DFT results

At the r2SCAN level, silicon at the Σ9 (221)[1-10] symmetric tilt grain boundary in fcc iridium (one solute atom per 0.89 nm²) (remark: only its sign was checked against measurements) shows a Rice-Wang change in the work of separation per solute atom (negative if embrittling) (solute left where the cleavage finds it) of -0.75 eV and a change in the work of separation per area (solute left where the cleavage finds it) of -0.14 J/m². According to r2SCAN, F solute atom at the [0001]-tilt Σ7 (21-30) symmetric GB in hexagonal close-packed Ru (one solute atom per 0.61 nm²) (remark: only its sign was checked against measurements; the host has moments that may be an artifact) has a Rice-Wang change in the work of separation per solute atom (negative if embrittling) (solute at its most stable site on either fracture surface) of -3.66 eV and a change in the work of separation per area (solute at its most stable site on either fracture surface) of -0.96 J/m². According to RPBE, Ru in fcc Cu at the Σ = 11 symmetric tilt boundary, GB plane (332), rotation axis [1-10] (one solute atom per 1.20 nm²) (remark: only its sign in r2SCAN was checked against measurements) has a Rice-Wang change in the work of separation per solute atom (negative if embrittling) (solute left where the cleavage finds it) of 0.42 eV. At the RPBE level, bcc Mo symmetric tilt Σ9 (221)/[1-10] GB with Ta solute (one solute atom per 0.89 nm²) (remark: only its sign in r2SCAN was checked against measurements) shows a Rice-Wang change in the work of separation per solute atom (negative if embrittling) (solute at its most stable site on either fracture surface) of 0.29 eV. According to PBEsol, Si substituting for Al at the coincidence interface of NiAl(110) with Si-terminated 3C-SiC(111) (one solute atom per 1.16 nm², matched at 10:14 surface cells, rotated by 10.9°, SiC strained by 1.4% and -0.6%) (remark: the same calculation in r2SCAN missed its lab check; an idealized interface, with no sites tried inside the SiC; includes a transfer of charge that parted faces wouldn't have) has a Rice-Wang change in the work of separation per solute atom (negative if embrittling) (solute on the SiC fracture surface) of 1.47 eV. At the RPBE level, C segregant at the Ta-terminated Rh(111)/WC-type TaN(0001) coincidence interface (one solute atom per 1.00 nm², matched at 16:13 surface cells, rotated by 13.9°, TaN strained by 1.5% and 1.5%) (remark: the same calculation in r2SCAN missed its lab check; an idealized interface, with no sites tried inside the TaN; the conductor would break within itself first) shows a Rice-Wang change in the work of separation per solute atom (negative if embrittling) (solute on the TaN fracture surface) of -0.81 eV. According to RPBE, S on a grain-boundary Al site in L12 Al3Sc (Σ11 symmetric tilt, plane (113), axis [1-10]) (one solute atom per 1.11 nm²) (remark: not checked against measurements) has a Rice-Wang change in the work of separation per solute atom (negative if embrittling) (solute at its most stable site on either fracture surface) of -1.35 eV. At the r2SCAN+rVV10 level, interstitial C at the coincidence interface of NiAl(110) with two sheets of graphene (one solute atom per 1.04 nm², matched at 9:20 surface cells, rotated by 30°, graphene strained by 0.8% and -1.2%) (remark: the same calculation in r2SCAN missed its lab check; an idealized interface, with no sites tried inside the graphene; may not be fully relaxed) shows a Rice-Wang change in the work of separation per solute atom (negative if embrittling) (solute on the graphene fracture surface) of 5.63 eV and a change in the work of separation per area (solute on the graphene fracture surface) of 0.87 J/m². At the PBEsol level, Si at the coincidence interface of Ru(0001) with bcc Ta(110) (one solute atom per 0.76 nm², matched at 6:5 surface cells, rotated by 19.5°, Ta strained by 0.2% and -1.8%) (remark: the same calculation in r2SCAN missed its lab check; an idealized interface, with no sites tried inside the Ta; the conductor would break within itself first) shows a Rice-Wang change in the work of separation per solute atom (negative if embrittling) (solute on the Ru fracture surface) of -0.72 eV. At the r2SCAN level, Co-for-Al substitution at the (101)[010] symmetric tilt grain boundary in the θ phase CuAl2 (one solute atom per 0.92 nm²) (remark: not checked against measurements; a lower structure of the clean boundary exists) shows a Rice-Wang change in the work of separation per solute atom (negative if embrittling) (solute left where the cleavage finds it) of 0.79 eV, a change in the work of separation per area (solute left where the cleavage finds it) of 0.14 J/m² and a free-surface segregation energy from a substitutional site in bulk CuAl2 (negative if bound) (solute left where the cleavage finds it) of 0.04 eV. According to PBEsol, S at the coincidence-site interface joining Ir(111) to TiN(001) (one solute atom per 1.02 nm², matched at 16:11 surface cells, rotated by 4.3°, TiN strained by 3.6% and 0.3%) (remark: the same calculation in r2SCAN missed its lab check; an idealized interface, with no sites tried inside the TiN) has a Rice-Wang change in the work of separation per solute atom (negative if embrittling) (solute on the TiN fracture surface) of -1.13 eV. According to r2SCAN, B on the Si site at the (103)[010] symmetric tilt grain boundary in C11b WSi2 (one solute atom per 1.00 nm²) (remark: not checked against measurements) has a Rice-Wang change in the work of separation per solute atom (negative if embrittling) (solute at its most stable site on either fracture surface) of -0.30 eV, a change in the work of separation per area (solute at its most stable site on either fracture surface) of -0.05 J/m² and a free-surface segregation energy from a substitutional site in bulk WSi2 (negative if bound) (solute at its most stable site on either fracture surface) of -0.62 eV. At the r2SCAN level, N at the coincidence interface of Mo(110) with N-terminated wurtzite AlN(000-1) (one solute atom per 0.84 nm², matched at 6:5 surface cells, rotated by 19.5°, AlN strained by 1.4% and -0.6%) (remark: this method missed its lab check; an idealized interface, with no sites tried inside the AlN; includes a transfer of charge that parted faces wouldn't have) shows a Rice-Wang change in the work of separation per solute atom (negative if embrittling) (solute on the AlN fracture surface) of 0.95 eV and a change in the work of separation per area (solute on the AlN fracture surface) of 0.18 J/m². According to PBEsol, P substituting for Si at the (110) twin boundary in MnP-type NiSi (one solute atom per 0.68 nm²) (remark: not checked against measurements; the fracture surfaces are metastable) has a Rice-Wang change in the work of separation per solute atom (negative if embrittling) (solute at its most stable site on either fracture surface) of -0.62 eV. According to PBEsol, N at the Rh/SiO2 coincidence phase boundary, (111) plane of Rh against the O-terminated (0001) plane of α-quartz SiO2 (one solute atom per 0.81 nm², matched at 13:4 surface cells, rotated by 13.9°, SiO2 strained by -1.5% and -1.5%) (remark: the same calculation in r2SCAN missed its lab check; an idealized interface, with no sites tried inside the SiO2; the fracture surfaces are metastable; the bare oxygen-rich face may have a lower form) has a Rice-Wang change in the work of separation per solute atom (negative if embrittling) (solute on the Rh fracture surface) of -1.26 eV. At the PBEsol level, Si→Ru substitution (Si in place of Ru) at the Σ3 (111)[1-10] symmetric tilt GB in CsCl-structure RuAl (one solute atom per 0.62 nm²) (remark: not checked against measurements; the fracture surfaces are metastable) shows a Rice-Wang change in the work of separation per solute atom (negative if embrittling) (solute at its most stable site on either fracture surface) of -1.03 eV.